DFT results

With PBEsol, we obtain for monoclinic Y2Fe2CGe2 in #12 a formation energy of -0.7 eV per atom.
With LDA, we obtain for orthorhombic BaAg2SiO3Se in #35 (remark: doubtful: it includes the strain energy of another functional's geometry) a formation energy of -1.7 eV per atom.
Calculations on tetragonal MnCoSe2 in #115 with r²SCAN+rVV10 (remark: doubtful: it relaxed to a cell whose proportions differ from the given one's by over 8%) yield a formation energy of -0.4 eV per atom.
Calculations on NaCuHgSiS4 in I-4 with LDA yield a formation energy of -0.7 eV per atom.
With PBEsol, we obtain for LaAu in Pm-3m a formation energy of -0.7 eV per atom.
Calculations on HfNbCGe in P-3m1 with PET-OMAD-S (machine-learned potential) yield a formation energy of -0.8 eV per atom.
Calculations on C8H14O6S2 in P-1 with rVV10 yield a formation energy of -0.5 eV per atom.
Calculations on tetragonal Ni12AlBi3 in #123 with r2SCAN yield a formation energy of 0.1 eV per atom.
Calculations on monoclinic ZrScCu2Si2 in #11 with SG4 (remark: doubtful: it includes the strain energy of another functional's geometry) yield a formation energy of -0.7 eV per atom.
With r2SCAN, we obtain for tetragonal RuIn2 in #123 a formation energy of -0.2 eV per atom.
Calculations on Cd2Al3 in P-3m1 with HSE06 yield a formation energy of 0.3 eV per atom.
With PBEsol, we obtain for BaSiCl6 in Fm-3m a formation energy of -1.6 eV per atom.
With MS-PBEl, we obtain for trigonal HfMoVTe6 in #156 (remark: doubtful: it includes the strain energy of another functional's geometry) a formation energy of -0.4 eV per atom.
With r²SCAN+D3(BJ), we obtain for trigonal ZrTaSe2Te2 in #164 a formation energy of -1.0 eV per atom.
With PET-OMat-S (machine-learned potential), we obtain for Pd2Cd in C2/m a formation energy of -0.3 eV per atom.
With r2SCAN, we obtain for hexagonal Hf3Pt2FeAl3 in #189 a formation energy of -0.8 eV per atom.
With PET-OMat-S (machine-learned potential), we obtain for Mn3Fe2Pd in P3m1 (remark: not the ground state) a formation energy of 0.1 eV per atom.
Calculations on hexagonal Zr6NiIn2 in #189 with SevenNet-l3i5 (machine-learned potential) yield a formation energy of -0.3 eV per atom.
With PET-OMat-S (machine-learned potential), we obtain for trigonal MgHf2Ni4Al in #162 a formation energy of -0.5 eV per atom.
Calculations on rhombohedral TiNb2WC4 in #160 with HSE06 yield a formation energy of -0.6 eV per atom.
Calculations on tetragonal Zn2SnSe4 in #82 with PBEsol yield a formation energy of -0.5 eV per atom.
With r2SCAN, we obtain for trigonal AlBNAs in #156 (remark: doubtful: it includes the strain energy of another functional's geometry) a formation energy of -0.2 eV per atom.
Calculations on trigonal GaAl4BAs6 in #156 with AM05 (remark: doubtful: it includes the strain energy of another functional's geometry) yield a formation energy of -0.2 eV per atom.
With PBEsol, we obtain for monoclinic Ag4Sn in #12 a formation energy of 0.0 eV per atom.